Simulation summary

r²SCAN run on low-density a-InGaZnO₄ (ρ = 4.75 g/cm³), Ga atom (bonded to 4 O; 3.45 Å from the defect) at interstitial H (charge -1; as H on metal; nearest metals Ga at 1.6 Å, In at 2.9 Å, Zn at 2.9 Å, In at 3.1 Å and Zn at 3.1 Å) (remark: such values missed their lab check; a learned potential made the glass; the structure isn't a minimum in HSE06; usually not the lowest form at this charge; includes a lasting rearrangement of the glass) finished: ⁷¹Ga quadrupolar coupling constant C_Q = -23.0 MHz, η_Q = 0.29